In the lab, CdSe (P63mc) shows a density of 5.74 g/cm³ (300 K). DFT-PBEsol predicts that NaCl-type CdSe has a ρ_calc of 7.13 g/cc and a density of states at the Fermi level of 0.27 per eV per atom.

DFT-r2SCAN predicts that BaBiF6 in Cmme has a mean atomic volume of 16 Å3/atom.

DFT-r2SCAN gives B2Cd5Ti2Zn2 in P-6m2 a ρ_calc of 7.54 g/cc, a signed distance to the hull of all other phases (positive above) of 60 meV/atom, a cohesive energy of the solid of 3.05 eV/atom and a density of states at the Fermi level of 0.29 per eV per atom.

DFT-r2SCAN predicts that CrNiRh in Ama2 has a mean atomic volume of 12 Å3/atom.

DFT-r2SCAN gives Li7Pt2Tm in R-3m an enthalpy of formation of -0.4 eV/atom.

r²SCAN+rVV10 predicts that I6Rb3Tb in C2 has a mean atomic volume of 51 Å3/atom.

DFT-HSE06 predicts that BrHO3 in Cc has a calculated E_g (direct) of 5.00 eV.

DFT-r2SCAN gives HfMn2Ge2 in I4/mmm a ρ_calc of 9.34 g/cc, a signed distance to the hull of all other phases (positive above) of 110 meV/atom, a cohesive energy of the solid of 4.45 eV/atom and a density of states at the Fermi level of 0.46 per eV per atom.